{"formula": "Ag2AuGe2Si3P6", "sg": "Cm", "xc": "DFT (r2SCAN)", "formation enthalpy [eV per atom]": -0.16}
{"formula": "NaInSe2", "sg": "R-3m", "xc": "r²SCAN+rVV10", "formation enthalpy [eV per atom]": -1.01}
{"formula": "CsZnAlAs2", "sg": "I-4m2", "xc": "DFT (r2SCAN)", "formation enthalpy [eV per atom]": -0.64}
{"formula": "SrNb2O4", "sg": "Pbcm", "xc": "hybrid DFT (HSE06)", "formation enthalpy [eV per atom]": -2.75}
{"formula": "NaBaMgGaSe2S2", "sg": "P-4", "xc": "DFT (r2SCAN)", "formation enthalpy [eV per atom]": -1.53}
{"formula": "Hf3V", "sg": "Cmcm", "xc": "DFT (r2SCAN)", "formation enthalpy [eV per atom]": 0.10}
{"formula": "RuIr3GaGe3", "sg": "R3", "xc": "r²SCAN+rVV10", "formation enthalpy [eV per atom]": -0.25}
{"formula": "NaBi2", "sg": "Cmmm", "xc": "r²SCAN+rVV10", "formation enthalpy [eV per atom]": -0.20}
{"formula": "Ba8PtHf7O24", "sg": "P-3m1", "xc": "r²SCAN+rVV10", "formation enthalpy [eV per atom]": -3.46}
{"formula": "BeTaN2", "sg": "P63mc", "xc": "DFT (r2SCAN)", "formation enthalpy [eV per atom]": -1.11}
{"formula": "LiVS2", "sg": "P63/mmc", "xc": "DFT (r2SCAN)", "formation enthalpy [eV per atom]": -1.33}
{"formula": "SnMo5O8", "sg": "P2_1/c", "xc": "DFT (r2SCAN)", "formation enthalpy [eV per atom]": -1.80}
{"formula": "LiNbGa2", "sg": "P4/mmm", "xc": "DFT (r2SCAN)", "formation enthalpy [eV per atom]": -0.34}
{"formula": "Lu2Ge2O7", "sg": "Fdd2", "xc": "r²SCANh", "formation enthalpy [eV per atom]": -2.80}
{"formula": "ZnSiSe3", "sg": "I-42d", "xc": "r²SCAN+rVV10", "formation enthalpy [eV per atom]": -0.61}
{"formula": "B2P2O7F2", "sg": "P-3", "xc": "DFT (r2SCAN)", "formation enthalpy [eV per atom]": -2.54}
{"formula": "SnGeTeSe", "sg": "Cm", "xc": "DFT (r2SCAN)", "formation enthalpy [eV per atom]": -0.21}
{"formula": "VFe2Co", "sg": "F-43m", "xc": "DFT (r2SCAN)", "formation enthalpy [eV per atom]": -0.10}
{"formula": "Te5S", "sg": "C2", "xc": "r²SCAN+rVV10", "formation enthalpy [eV per atom]": 0.01}
{"formula": "RhTe2", "sg": "Pa-3", "xc": "optB88-vdW", "formation enthalpy [eV per atom]": -0.37}
{"formula": "orthorhombic LuGaO3", "xc": "DFT (r2SCAN)", "formation enthalpy [eV per atom]": -2.97}
{"formula": "CaTa3ON5", "sg": "P31", "xc": "hybrid DFT (HSE06)", "formation enthalpy [eV per atom]": -1.45}
{"formula": "Y3NTe3", "sg": "P2_1/c", "xc": "r²SCAN+rVV10", "formation enthalpy [eV per atom]": -1.79}
{"formula": "BeCo2S4", "sg": "Fd-3m", "xc": "DFT (r2SCAN)", "formation enthalpy [eV per atom]": -0.68}
{"formula": "LiO2", "sg": "R-3m", "xc": "DFT (r2SCAN)", "formation enthalpy [eV per atom]": -0.99}
{"formula": "alpha-SnS", "sg": "Pnma", "case": "no spin", "measured": "SnS (Pnma): formation enthalpy -100 kJ/mol (298 K)", "xc": "r²SCANh", "formation enthalpy [eV per atom]": -0.39}
{"formula": "Sc2C", "sg": "P-3m1", "xc": "rev-vdW-DF2", "formation enthalpy [eV per atom]": -0.49}
{"formula": "Mg4Ge", "sg": "P4/nmm", "xc": "vdW-DF-cx", "formation enthalpy [eV per atom]": -0.12}
{"formula": "RbSrTiNbO6", "sg": "Cm", "xc": "DFT (r2SCAN)", "formation enthalpy [eV per atom]": -3.07}
{"formula": "manganochromite (MnCr2O4)", "xc": "r²SCAN+U", "formation enthalpy [eV per atom]": -2.34}
{"formula": "ordered GeSe0.75S0.25", "sg": "R3m", "xc": "r²SCAN+rVV10", "formation enthalpy [eV per atom]": -0.24}
{"formula": "LiTi6N8", "sg": "Fm-3m", "xc": "DFT (r2SCAN)", "formation enthalpy [eV per atom]": -1.55}